First-principles data

Task: estimate the hybrid DFT (HSE06) result for tetragonal Co3CuAl2 (P4mm) (remark: doubtful: the cell isn't fully relaxed).
Answer: magnetic moment per atom 0.87 μ_B/atom

Task: estimate the revTPSS result for orthorhombic Hf2PtAu (Cmmm).
Answer: calculated energy gap 0.00 eV